1. alpha-Al$_2$O$_3$, La substituting for Al (La$_{\mathrm{Al}}$), neutral charge state, relaxed off-site La configuration: DFT (PBEsol) on-site force constant of La (softest direction) 14.5 eV/Å², on-site force constant of La (intermediate direction) 33.9 eV/Å², on-site force constant of La (stiffest direction) 33.9 eV/Å²